Simulation summary

- α-cristobalite silica in No. 92, neutral silicon vacancy (VSi), supercell of 24 atoms: PBEsol mean radial shift ⟨Δr⟩ of the defect's first neighbours (negative if inward) -0.205 Å, largest displacement of a host atom 0.577 Å
- monoclinic Pb6S5Se in No. 10, neutral sulfur vacancy (VS) (site 3 of 3), supercell of 24 atoms: r2SCAN mean radial shift ⟨Δr⟩ of the defect's first neighbours (negative if inward) -0.066 Å, largest displacement of a host atom 0.081 Å
- trigonal WMoP2Cl2 in No. 156, neutral phosphorus vacancy (VP) (next to 3 Mo), supercell of 24 atoms: PBE+D3(BJ) mean radial shift ⟨Δr⟩ of the defect's first neighbours (negative if inward) -0.006 Å, largest displacement of a host atom 0.116 Å
- trigonal ScInGa2O6 in No. 164, neutral oxygen vacancy (VO) (next to 1 Ga and 3 Sc), supercell of 30 atoms: PBEsol mean radial shift ⟨Δr⟩ of the defect's first neighbours (negative if inward) -0.056 Å, largest displacement of a host atom 0.616 Å
- In6PAs5 in P1, neutral P-on-As antisite (site 1 of 5), 24-atom cell: r2SCAN mean radial shift ⟨Δr⟩ of the defect's first neighbours (negative if inward) -0.056 Å, largest displacement of a host atom 0.071 Å
- monoclinic Mn2IrPd in No. 12, neutral palladium vacancy (VPd), supercell of 32 atoms: PBEsol mean radial shift ⟨Δr⟩ of the defect's first neighbours (negative if inward) -0.052 Å, largest displacement of a host atom 0.081 Å
- rhombohedral Hf2Zr2N3 in No. 160, neutral nitrogen vacancy (VN) (next to 3 Hf and 3 Zr), supercell of 28 atoms: PBE mean radial shift ⟨Δr⟩ of the defect's first neighbours (negative if inward) 0.030 Å, largest displacement of a host atom 0.082 Å
- BaAuInAs2 in P3m1, neutral Ba vacancy, 30-atom cell: PBEsol mean radial shift ⟨Δr⟩ of the defect's first neighbours (negative if inward) -0.012 Å, largest displacement of a host atom 0.077 Å